Within rev-vdW-DF2, the H-transfer step from adsorbed CH3NHCCH2 to the Ru(0001) surface, CH3NHCCH2* → CH2CNHCH2* + H* (remark: this method missed its lab check) is found to have a forward activation barrier from the adsorbed reactant of 0.69 eV.
O interstitial in an amorphous In-Zn mixed oxide (In:Zn = 2:1 by moles of metal) (at a site where it rests at charge 0 as a peroxide ion, with O bonded to In at 2.21 Å, In at 2.27 Å, In at 2.27 Å, and O bonded to In at 2.09 Å, In at 2.36 Å, In at 2.64 Å) was studied in HSE06 (remark: a learned potential made the glass; not checked against measurements, and a related check on crystals missed; one site in one model), where its transition level ε(0/-2) measured from the VBM equals 1.25 eV.
Within r2SCAN-D4//ωB97X-D3(BJ), the gas-phase ligand-exchange reaction SiH2I2 + SiH3N(CH3)2 → SiHI2N(CH3)2 + SiH4 (remark: not checked against measurements) is found to have an enthalpy of reaction at 298 K of -29.2 kJ/mol.
Within PBEsol, wurtzite AlN doped with 33.3% Y on the cation sites ((0001) film at 0% biaxial strain, one quasi-random Al32Y16N48 cell, single domain) (remark: not checked against measurements) is found to have an elastic constant C11 of 245 GPa, an elastic constant C12 of 131 GPa, an elastic constant C13 of 120 GPa, an elastic constant C33 of 208 GPa and an elastic constant C44 of 73 GPa.
Within r²SCAN, an O atom (bonded to 3 In and 1 Zn at 1.91 to 2.52 Å) in InGaZnO4 (amorphous, low density, 5.53 g/cm³) (defect-free, quenched sample 6) (remark: such values missed their lab check; a learned potential made the glass) is found to have a ¹⁷O C_Q of 3.83 MHz and a η (EFG) of 0.24.
Within optB88-vdW//r2SCAN+rVV10, the reaction N-H* + BuCHCH2 → N-(BuCHCH2·H)* (BuCHCH2 = 1-hexene) on a-Si3N4 slab terminated by NH2 (4.3 nm⁻²) and NH (4.3 nm⁻²) (1.16 nm² cell) (remark: not checked against measurements; its edge-sharing tetrahedra may be unusually reactive; one patch of a glass that a learned potential made; the slab has a lower form) is found to have a reaction energy to the adsorbed products, relative to the separated reactants of -1.10 eV.
Experiment gives Rh (fcc, Fm-3m) a work function of 4.98 eV (298 K). Within PBEsol, the (221) surface plane of Rh (space group No. 225) (unreconstructed, vicinal to (111)) (remark: not checked against measurements) is found to have a work function of 4.94 eV.
Within a mean-field microkinetic model on optB88-vdW//rev-vdW-DF2 (worse than guessing on published processes), thermal ALD of CuAl2 on Al-terminated θ-CuAl2(001) from [CuI]3, then Al(C2H5)3 (doses: 10 Pa for 2 s then 100 Pa for 10 s, with 5 s purges) (remark: this model missed its lab check; growth from the precursor alone may be false; saturation is unsure, as dense layers rebuild the surface; unlimited, CVD-like growth from an endless supply of gas, off the film's composition, with solid C favoured) is found to have a net Al GPC at 300 °C of 96 atoms/nm² and a net Cu GPC at 300 °C of 150 atoms/nm².
The reaction O-H* + InCl3 → O-InCl2* + HCl (first ligand exchange) on α-cristobalite SiO2(101) with a single-silanol density of 4.9 nm⁻² (1.63 nm² cell) was studied in rev-vdW-DF2//r2SCAN+rVV10 (remark: r2SCAN+rVV10 missed its lab check on barriers), where its energy barrier relative to the adsorbed reactants equals 0.69 eV, its saddle-point energy relative to the reactant asymptote equals -0.46 eV, its back-reaction barrier from the surface-bound products equals 0.10 eV and its maximum rise in energy from any state to a later one on the full reaction and desorption profile equals 1.03 eV.
the gas-phase dissociation VO(OMe)⁺ → V(OMe)⁺ + O was studied in ωB97M-V//ωB97X-D3(BJ) (remark: not checked against measurements; unsure, as CCSD(T) disagrees), where its E_diss at 0 K equals 4.96 eV.
Within r2SCAN with HSE06 band edges, the P_i defect in O6 Pb2 Ti1 Zr1 (space group No. 160) (remark: a lower state may be missing; an unsure finite-size correction; the host's gap is unsure) is found to have a transition level ε(+5/+3) measured from the VBM of 2.00 eV and a transition level ε(+5/+3) measured down from the CBM of 1.88 eV.
Within scalar-relativistic r2SCAN, a pair of neutral Mo and Re atoms in vacuum (lowest electronic state found, spin-unrestricted) is found to have a spin-squared expectation value ⟨S²⟩ at 1.4 Å of 0.75, a spin-squared expectation value ⟨S²⟩ at 1.5 Å of 0.76, a spin-squared expectation value ⟨S²⟩ at 1.6 Å of 0.77, a spin-squared expectation value ⟨S²⟩ at 1.8 Å of 0.90 and a spin-squared expectation value ⟨S²⟩ at 2 Å of 2.21.
the gas-phase dissociative ionization e⁻ + CoI3 → CoI2 + I⁺ + 2 e⁻ was studied in ωB97M-V//ωB97X-D3(BJ) (remark: not checked against measurements; unsure, as CCSD(T) disagrees; includes a large, rough spin-orbit shift), where its thermodynamic threshold (T = 0 K) equals 10.83 eV.
Within r2SCAN+rVV10 on rescaled rev-vdW-DF2 geometries, Cl in place of one Si atom in the top plane of the Co/Si-terminated CoSi2(110) surface (Cl relaxes off the site) (remark: the same calculation in rev-vdW-DF2 missed its lab check on pure metals; metastable, as the impurity lies lower away from the site) is found to have a substitution energy ΔE_sub (Cl source: HCl gas minus 0.5 H2, Si sink: solid Si) of 0.36 eV and an E_segr from a like site at 3.8 Å depth to this site (negative if exothermic) of -3.17 eV.
The band of the O-H stretch of OH bonded to Si (3 modes per cell) at the reacting site before the step O-H* + HfCl4 → O-HfCl3* + HCl on Si(100)-(2×1), with one OH and one H on each dimer, and every OH on the same side of the row (1.2 nm² cell) was studied in PBEsol (remark: not checked against measurements), where its IR intensity per cell with the field normal to the surface equals 53 km/mol.
Within PBEsol on r2SCAN+rVV10 geometries, a free-standing (001) film of 6 cation layers cut from polar orthorhombic (Pca21) HfO2 (polar axis c, with 4 H2O taken up on each face and 1 × (H⁺ taken off on the positive face and H⁺ added on the negative face) per 26 Å² cell) (remark: not checked against measurements; some molecules are loosely bound and turn easily; sensitive to the arrangement of H) is found to have a vacuum level of the positively polarized surface relative to the negatively polarized surface of -0.07 eV.
Within r²SCAN, the V_Si defect in N2 O1 Si2 (space group No. 36) (charge -4, atom: N with 2 Si at 1.59 Å, 1.6 Å from the defect) is found to have a ground-state partial charge on nitrogen from Bader analysis of -2.23 e and a shift in the QTAIM atomic charge of N from its value in the defect-free crystal of 0.08 e.
monoclinic (P21/c) ZrO2 with S on 6.25% of the anion sites (stress-free, Zr32O60S4 cell) was studied in r2SCAN+rVV10 (remark: not checked against measurements), where its shortest pseudocubic lattice parameter equals 5.184 angstrom, its intermediate pseudocubic lattice constant equals 5.229 angstrom and its long-axis lattice parameter of the pseudocubic cell equals 5.319 angstrom.
Within HSE06 ΔSCF, a Si atom (bonded to 3 O at 1.62 to 1.65 Å and 1 Si at 2.46 Å; 1.3 Å from the defect's centre; 3.6 Å into the amorphous SiO2 from the interface) at an O vacancy (charge 0; 4.6 Å into the amorphous SiO2 from the interface) in a stack of orthorhombic Hf0.5Zr0.5O2(100) on amorphous SiO2 (remark: atoms' shifts narrowly missed their lab check; one small model of the interface; the alloy is an ordered stand-in; the frozen core made Si's shifts 12% too large in test molecules) is found to have a Si 2p binding energy shift relative to the average inside the defect-free amorphous SiO2 of -0.39 eV.
a pair of neutral C and Bi atoms in vacuum (lowest electronic state found, head-on collision, by centre-of-mass energy) was studied in scalar-relativistic CCSD(T) (remark: not checked against measurements), where its minimum approach distance at an energy of 300 eV equals 0.686 angstrom, its minimum approach distance at an energy of 1000 eV equals 0.469 angstrom and its minimum approach distance at an energy of 3000 eV equals 0.3094 angstrom.
Within RPBE + defect scattering theory, the F_i defect in Al3 Nb1 (space group No. 139) (D022 structure) (remark: not checked against measurements; only the initial slope, as a whole at.% may add far less; may not be converged with the cell's size) is found to have an isotropic average of the dilute-limit defect resistivity per at.% of 31.8 μΩ cm per at.%.
Within optB88-vdW//r2SCAN+rVV10, the reaction Ru(tmm)(CO)3 → C7H5O3Ru* + H* (by C-H scission; Ru(tmm)(CO)3 = tricarbonyl(trimethylenemethane)ruthenium) at a full inhibitor layer of acetic acid (bound by AcOH → C2H3O2* + ½ H2; 6.8 per nm²), less one molecule per cell, on Co (0001), bare (1.47 nm² cell) (remark: not checked against measurements; an unconfirmed saddle; the inhibitors move aside, over an unknown barrier; the top may be a constrained point on the way into the layer) is found to have a ΔE‡ relative to the separated reactants of 1.00 eV, an activation energy from the adsorbed state of 1.86 eV and an inhibitor-induced shift in transition-state energy (inhibited minus uninhibited surface, each at its best site) of 2.96 eV.
cyclo[CH2CH2CH2CH2CH2]* on Si-terminated TaSi2(10-12) was studied in rev-vdW-DF2, where its change in zero-point energy upon adsorption equals 0 eV, its net charge of the adsorbed species by Bader analysis equals -0.06 e, its ΔΦ_ads at an area of 1.53 nm² per adsorbate equals -0.11 eV and its top harmonic vibrational frequency of the adsorbed species equals 2992 cm^-1.
Within r2SCAN on HSE06 geometries, the (P_N + V_N) complex in wurtzite GaN (space group No. 186) (charge 0, spin 1/2, about Cs symmetry, nucleus: Ga with 4 N at 1.93 to 1.94 Å, 6.19 Å from the atom with the most spin) (remark: the isotropic part lacks core polarization; in a test radical the isotropic part was over 25% off the all-electron value) is found to have a gallium-69 contact hyperfine constant of 65.9 MHz and an axial hyperfine coupling constant b of ⁶⁹Ga (with A∥ = a + 2b) of 5.19 MHz.
the gas-phase dissociation nBuSH⁺ → nBu⁺ (rearranged) + SH (parent molecule: 1-butanethiol) was studied in ωB97M-V//ωB97X-D3(BJ) (remark: not checked against measurements), where its E_diss at 0 K equals 1.15 eV.
the third transition state in the aqueous cleavage of the Si-Ge bond of Si(GeH3)(OH)2-GeH3 (a cluster model of SiGe) by water (helped by ethylenediamine) (3 further explicit waters, etchant at 1 mol/L, associative path; at this point: H transfer) was studied in B3LYP-D4/C-PCM, where its Si(central)–Ge(leaving) bond length equals 4.115 angstrom and its imaginary frequency (absolute value) equals 1434 cm^-1.
the reaction Mo((CH3)3CNH2)N* → MoN* + (CH3)3CNH2* on Mo/N-terminated β-Mo2N(001) was studied in RPBE//rev-vdW-DF2 (remark: this method puts whole depositions too far uphill), where its ΔE_r (each adsorbed species calculated separately) equals 0.66 eV.
Within r2SCAN+rVV10, the reaction PH3(g) → PH2* + H* (dissociative adsorption) at the two atoms of one dimer (bare Ge and bare Ge) on clean Ge(001)-2×1, strained by −1.5% in its plane (2.48 nm² cell) is found to have an interatomic distance of the newly created P-Ge bond in the reaction product of 2.34 angstrom and an interatomic distance of the newly created H-Ge bond in the reaction product of 1.54 angstrom.
A B atom (in B2H6; bonded to 4 H, and to Zr of the surface) of reacted B2H6 (rearranged) on OH-terminated m-ZrO2(-111) (4.5 bridging OH nm⁻²) (coverage 0.75 per nm²) was studied in r2SCAN ΔSCF on r2SCAN+rVV10 geometries (remark: not checked against measurements; other products may be lower), where its B 1s BE shift (reference: B attached to B and 4 H in B2H6 vapor) equals -3.43 eV, its initial-state B 1s CLS vs. B with 4 H and one B as nearest neighbors in B2H6 vapor equals -1.45 eV and its ΔBE_final-state(B 1s) vs. B bonded to 4 H and B in B2H6(g) equals -1.98 eV.
gaseous CF3C≡CH (name: 3,3,3-trifluoropropyne) was studied in CCSD(T)//ωB97X-D3(BJ) (remark: the ion is at best metastable), where its EA_ad equals -0.16 eV.
One HF molecule in hydrogenated amorphous silicon nitride (a-SiN:H, 20 at.% H, Si44N62H26 supercell) (at one cell's lowest site, centred 2.12 Å from the nearest atom of the undisturbed glass, closest contact H to N 1.61 Å) was studied in r2SCAN on r2SCAN+rVV10 geometries (remark: not checked against measurements; the glass is a bond-switching model; for the intact gas, which may also react with the glass), where its dissolution energy (referenced to the free gas, negative if favorable) equals -0.62 eV.
an Ru atom inserted into amorphous ZrO2 (charge 0, mean over cells) was studied in DD-PBE0 on r2SCAN geometries (remark: not checked against measurements; a learned potential made the glass; an electronic state is unsure), where its activation barrier for moving 10 Å from the ground-state site equals 2.53 eV.